{"compound": "reaction in which H₂O₂ in water oxidizes the aluminum–antimony bond of the AlSb model cluster Al(OH)₂(H₂O)-SbH₂", "system": "3 additional explicit water molecules, 1 M etchant, stepwise oxidation", "method": "ωB97M-V/SMD//B3LYP-D4", "remark": "this method missed its lab check; includes the metal's uptake of water; the metal may hold too few waters", "electronic energy of the pre-reaction complex with respect to the separated reactants [kJ mol⁻¹]": -68.2, "electronic energy of the first transition state (Al-O bond formation) relative to the separated reactants [kJ mol⁻¹]": -53.1, "electronic energy change from the separated reactants to the first intermediate (metal bearing a new group other than water, bond still intact) [kJ mol⁻¹]": -62.6, "ΔE_elec of transition state TS2 (3-fold H transfer) vs. separated reactants [kJ mol⁻¹]": -30.1, "electronic energy change from separated reactants to the second intermediate, in which the metal has gained a ligand other than water and the bond is still intact [kJ mol⁻¹]": -59.7, "electronic energy of the third transition state relative to the separated reactants (Sb-O forms, Al-Sb breaks, O-O breaks and H transfer) [kJ/mol]": -24.5}
{"compound": "Si-O bond-breaking step in the hydrolysis of Sn silicate by liquid water (cluster model Si(OH)₃-OSn(OH)₃)", "system": "3 additional explicit water molecules, pure water, associative mechanism", "method": "ωB97M-V/SMD//B3LYP-D4", "remark": "this method missed its lab check; includes the metal's uptake of water; the metal may hold too few waters; forms with a further bridge, which can be much lower, were left out", "electronic energy of the pre-reaction complex with respect to the separated reactants [kJ mol⁻¹]": -107.2, "electronic energy of TS1 (Si–O bond formation and H transfer) relative to the separated reactants [kJ mol⁻¹]": -39.5, "Eel(adduct intermediate) − Eel(separated reactants) [kJ mol⁻¹]": -72.5, "electronic energy of the second transition state (Si–O bond breaking) with respect to the isolated reactants [kJ mol⁻¹]": -60.0, "electronic energy of the product complex relative to the isolated reactants [kJ mol⁻¹]": -90.5}
{"compound": "In–O bond cleavage in In(OH)₂(H₂O)-OIn(OH)₂(H₂O) (a cluster model of In₂O₃) by H₂PO₄⁻ in aqueous solution", "system": "1 M etchant, 3 more waters treated explicitly, bond from the metal to the incoming group forms first", "method": "ωB97M-V/SMD//B3LYP-D4", "remark": "this method missed its lab check; includes the metal's uptake of water; the metal may hold too few waters; forms with a further bridge, which can be much lower, were left out", "electronic energy of the pre-reaction complex with respect to the separated reactants [kJ mol⁻¹]": -113.5, "electronic energy of the first transition state (In-O bond formation) relative to the separated reactants [kJ mol⁻¹]": -105.5, "electronic energy change from the separated reactants to the first intermediate (metal bearing a new group other than water, bond still intact) [kJ mol⁻¹]": -164.1, "electronic energy of the second transition state relative to the separated reactants (In-O forms and H transfer) [kJ/mol]": -149.3, "electronic energy change from separated reactants to the second intermediate, in which the metal has gained a ligand other than water and the bond is still intact [kJ mol⁻¹]": -158.8, "electronic energy of TS3 (In-O bond cleavage) relative to the separated reactants [kJ mol⁻¹]": -119.6}
{"compound": "wet-etch step in which H₃PO₄ in water breaks the Si-O bond of SiF₃-OGe(OH)₃ (cluster model of the oxide formed on SiGe)", "system": "3 additional explicit water molecules, 1 M etchant, associative mechanism", "method": "ωB97M-V/SMD//B3LYP-D4", "remark": "this method missed its lab check", "electronic energy of the pre-reaction complex with respect to the separated reactants [kJ mol⁻¹]": -54.7, "electronic energy of the first transition state (Si-O bond formation) relative to the separated reactants [kJ mol⁻¹]": -59.3, "electronic energy of intermediate 1 (adduct) referenced to the infinitely separated reactants [kJ mol⁻¹]": -70.8, "ΔEel(TS2, Si–O formation) vs. separated reactants [kJ mol⁻¹]": -54.3, "Eel(INT2, adduct) − Eel(separated reactants) [kJ mol⁻¹]": -70.5, "ΔE(TS3, H transfer) relative to isolated reactants [kJ mol⁻¹]": -57.2}
{"compound": "Si-O bond breaking by H2O, with assistance from NH₃, in the water-solvated Si(OH)₃-OSiH₃ cluster model of SiO₂", "system": "3 additional explicit water molecules, 1 M etchant, associative mechanism", "method": "ωB97M-V/SMD//B3LYP-D4", "remark": "this method missed its lab check", "electronic energy of the pre-reaction complex with respect to the separated reactants [kJ mol⁻¹]": -52.2, "electronic energy of TS1 (Si–O bond formation and H transfer) relative to the separated reactants [kJ mol⁻¹]": -12.9, "Eel(adduct intermediate) − Eel(separated reactants) [kJ mol⁻¹]": -48.9, "electronic energy of the second transition state (Si–O bond breaking) with respect to the isolated reactants [kJ mol⁻¹]": -15.3, "electronic energy of the product complex relative to the isolated reactants [kJ mol⁻¹]": -50.0}
{"compound": "aqueous cleavage of the Si-H bond of Si-H at a corner of a ten-atom cage cut from silicon and capped with H, as on a (111) face (a cluster model of silicon) by F⁻", "system": "3 additional explicit water molecules, 1 M etchant, associative mechanism", "method": "ωB97M-V/SMD//B3LYP-D4", "remark": "this method missed its lab check", "electronic energy of the pre-reaction complex with respect to the separated reactants [kJ mol⁻¹]": -25.9, "electronic energy of the first transition state (Si-F bond formation) relative to the separated reactants [kJ mol⁻¹]": -12.5, "electronic energy of intermediate 1 (adduct) referenced to the infinitely separated reactants [kJ mol⁻¹]": -17.1, "electronic energy of the second transition state (Si–H bond breaking) with respect to the isolated reactants [kJ mol⁻¹]": 86.9, "electronic energy of IM2 (bond cleaved, new group attached to the centre) with respect to the isolated reactants [kJ mol⁻¹]": 72.4, "electronic energy change from the separate reactants to transition state 3 (2 hydrogen transfers) [kJ mol⁻¹]": 86.0}
{"compound": "solution-phase oxidation by HO₂⁻ of the Ge–Si linkage in GeH(GeH₃)₂–SiH₃ (a cluster mimicking SiGe, with water as solvent)", "system": "3 additional explicit water molecules, 1 M etchant, stepwise oxidation", "method": "ωB97M-V/SMD//B3LYP-D4", "remark": "this method missed its lab check", "electronic energy of the pre-reaction complex with respect to the separated reactants [kJ mol⁻¹]": -28.7, "electronic energy of the first transition state (Si-O bond formation) relative to the separated reactants [kJ mol⁻¹]": -31.5, "electronic energy of the first intermediate relative to the separated reactants (with the bond whole) [kJ/mol]": -45.2, "electronic energy of the second intermediate relative to the separated reactants (with the bond broken and nothing in its place) [kJ/mol]": -55.3, "electronic energy of the third transition state relative to the separated reactants (Ge-O forms and O-O breaks) [kJ/mol]": -9.2, "electronic energy of the product complex relative to the isolated reactants [kJ mol⁻¹]": -472.6}
{"compound": "the aqueous cleavage of the Si-O bond of Si(OSiH3)3-OH (a cluster model of SiO2) by two HF", "system": "3 further explicit waters, etchant at 1 mol/L, its parts already together, associative path", "method": "ωB97M-V/SMD//B3LYP-D4", "remark": "this method missed its lab check", "electronic energy of the pre-reaction complex with respect to the separated reactants [kJ mol⁻¹]": -33.6, "electronic energy of the first transition state (Si-F bond formation) relative to the separated reactants [kJ mol⁻¹]": -15.4, "electronic energy of intermediate 1 (adduct) referenced to the infinitely separated reactants [kJ mol⁻¹]": -28.3, "ΔE_elec of transition state TS2 (2-fold H transfer) vs. separated reactants [kJ mol⁻¹]": -15.6, "Eel(INT2, adduct) − Eel(separated reactants) [kJ mol⁻¹]": -48.4, "electronic energy of TS3 (Si-O bond cleavage) relative to the separated reactants [kJ mol⁻¹]": -36.9}
{"compound": "aqueous cleavage of the Si-O bond of C6H18O3Si3 (SMILES C[Si]1(C)O[Si](C)(C)[O:2][Si:1](C)(C)O1, between its mapped atoms) by water", "system": "in neat water with 3 additional explicit waters, direct route without adduct formation", "method": "ωB97M-V/SMD//B3LYP-D4", "remark": "this method missed its lab check", "electronic energy of the pre-reaction complex with respect to the separated reactants [kJ mol⁻¹]": -29.5, "electronic energy of the transition state relative to the separated reactants (Si-O forms, Si-O breaks and 4 H transfers) [kJ/mol]": 89.2, "electronic energy of the product complex relative to the isolated reactants [kJ mol⁻¹]": -36.9}
{"compound": "Al–N bond rupture by aqueous HF₂⁻ attack on the [Al(OH)₃–NH₂]⁻ cluster used to model AlN in alkali", "system": "1 M etchant, 3 more waters treated explicitly, bond from the metal to the incoming group forms first", "method": "ωB97M-V/SMD//B3LYP-D4", "remark": "this method missed its lab check; continuum solvation is poor at so high a charge; includes the metal's uptake of water; the metal may hold too few waters", "electronic energy of the pre-reaction complex with respect to the separated reactants [kJ mol⁻¹]": -121.7, "electronic energy of the first transition state (Al-F bond formation) relative to the separated reactants [kJ mol⁻¹]": -110.5, "electronic energy, with respect to the isolated reactants, of the intermediate with the bond unbroken and a new group other than H2O bound to the metal centre [kJ mol⁻¹]": -158.5, "electronic energy of the second transition state (Al–N bond breaking) with respect to the isolated reactants [kJ mol⁻¹]": -132.8, "electronic energy of the product complex relative to the isolated reactants [kJ mol⁻¹]": -145.1}
{"compound": "aqueous cleavage of the Ga-O bond of Ga(OH)2(H2O)-OIn(OH)2(H2O) (a cluster model of an oxide of In, Ga, Zn or Sn, such as IGZO or ITO) by F⁻", "system": "1 M etchant, 3 more waters treated explicitly, bond from the metal to the incoming group forms first", "method": "ωB97M-V/SMD//B3LYP-D4", "remark": "this method missed its lab check; includes the metal's uptake of water; the metal may hold too few waters; forms with a further bridge, which can be much lower, were left out", "electronic energy of the pre-reaction complex with respect to the separated reactants [kJ mol⁻¹]": -112.0, "electronic energy of the first transition state (Ga-F bond formation) relative to the separated reactants [kJ mol⁻¹]": -88.0, "electronic energy, with respect to the isolated reactants, of the intermediate with the bond unbroken and a new group other than H2O bound to the metal centre [kJ mol⁻¹]": -108.5, "electronic energy of the second transition state (Ga–O bond breaking) with respect to the isolated reactants [kJ mol⁻¹]": -86.7, "electronic energy of the product complex relative to the isolated reactants [kJ mol⁻¹]": -93.0}
{"compound": "H₃PO₄-induced splitting of Si(NH₂)₃-NHSi(CH₃)₃ (SiCN model cluster) at its Si–N bond under aqueous conditions", "system": "3 additional explicit water molecules, 1 M etchant, associative mechanism", "method": "ωB97M-V/SMD//B3LYP-D4", "remark": "this method missed its lab check", "electronic energy of the pre-reaction complex with respect to the separated reactants [kJ mol⁻¹]": -90.8, "electronic energy of the first transition state (Si-O bond formation) relative to the separated reactants [kJ mol⁻¹]": -83.5, "electronic energy of intermediate 1 (adduct) referenced to the infinitely separated reactants [kJ mol⁻¹]": -89.3, "ΔE_elec of transition state TS2 (2-fold H transfer) vs. separated reactants [kJ mol⁻¹]": -89.0, "Eel(INT2, adduct) − Eel(separated reactants) [kJ mol⁻¹]": -138.5, "ΔE(TS3, H transfer) relative to isolated reactants [kJ mol⁻¹]": -129.7}
{"compound": "Si–O bond cleavage in Si(OH)F₂-OSiH₃ (a cluster model of SiO₂) by HF₂⁻ in aqueous solution", "system": "2 additional explicit water molecules, 1 M etchant, associative mechanism", "method": "ωB97M-V/SMD//B3LYP-D4", "remark": "this method missed its lab check", "electronic energy of the pre-reaction complex with respect to the separated reactants [kJ mol⁻¹]": -45.1, "electronic energy of the first transition state (Si-F bond formation) relative to the separated reactants [kJ mol⁻¹]": -42.7, "electronic energy of intermediate 1 (adduct) referenced to the infinitely separated reactants [kJ mol⁻¹]": -72.2, "electronic energy of the second transition state relative to the separated reactants (Si-F forms and 3 H transfers) [kJ/mol]": -39.2, "Eel(INT2, adduct) − Eel(separated reactants) [kJ mol⁻¹]": -101.2, "electronic energy change from the separate reactants to transition state 3 (3 hydrogen transfers) [kJ mol⁻¹]": -56.1}
{"compound": "the aqueous cleavage of the Si-N bond of Si(OH)3-NH2 (a cluster model of silicon nitride) by water (helped by H2PO4⁻)", "system": "3 further explicit waters, etchant at 1 mol/L, associative path", "method": "ωB97M-V/SMD//B3LYP-D4", "remark": "this method missed its lab check", "electronic energy of the pre-reaction complex with respect to the separated reactants [kJ mol⁻¹]": -55.7, "electronic energy of TS1 (Si–O bond formation and 2 H transfers) relative to the separated reactants [kJ mol⁻¹]": -36.9, "Eel(adduct intermediate) − Eel(separated reactants) [kJ mol⁻¹]": -87.3, "electronic energy of the second transition state (Si–N bond breaking) with respect to the isolated reactants [kJ mol⁻¹]": -69.6, "electronic energy of the product complex relative to the isolated reactants [kJ mol⁻¹]": -119.7}
{"compound": "the aqueous cleavage of the Si-N bond of Si(CH3)3-NHSiH3 (a cluster model of SiCN) by water", "system": "3 further explicit waters, in pure water, direct path with no adduct", "method": "ωB97M-V/SMD//B3LYP-D4", "remark": "this method missed its lab check", "electronic energy of the pre-reaction complex with respect to the separated reactants [kJ mol⁻¹]": -27.2, "electronic energy of the transition state relative to the separated reactants (Si-O forms, Si-N breaks and H transfer) [kJ/mol]": 69.6, "electronic energy of the product complex relative to the isolated reactants [kJ mol⁻¹]": -55.2}
{"compound": "the aqueous cleavage of the Ge-O bond of Ge(OH)3-OGe(OH)3 (a cluster model of GeO2) by F⁻", "system": "3 further explicit waters, etchant at 1 mol/L, associative path", "method": "ωB97M-V/SMD//B3LYP-D4", "remark": "this method missed its lab check", "electronic energy of the pre-reaction complex with respect to the separated reactants [kJ mol⁻¹]": -86.7, "electronic energy of the first transition state (Ge-F bond formation) relative to the separated reactants [kJ mol⁻¹]": -78.5, "Eel(adduct intermediate) − Eel(separated reactants) [kJ mol⁻¹]": -95.0, "electronic energy of the second transition state (Ge–O bond breaking) with respect to the isolated reactants [kJ mol⁻¹]": -43.0, "electronic energy of the product complex relative to the isolated reactants [kJ mol⁻¹]": -90.5}